DFT results

| Crystal | Symmetry | Functional | Result |
|---|---|---|---|
| tetragonal Co₂Zr₃B₂N₃ | I4/mmm | r2SCAN | cobalt 3d density of states at the Fermi energy per eV per cobalt atom 0.95; zirconium 4d density of states at the Fermi energy per eV per zirconium atom 0.51; boron 2p density of states at the Fermi energy per eV per boron atom 0.072; nitrogen 2p density of states at the Fermi energy per eV per nitrogen atom 0.10 |
| tetragonal CrPd₅S | P4/mmm | r2SCAN | largest local spin moment inside an integration sphere 3.55 μ_B |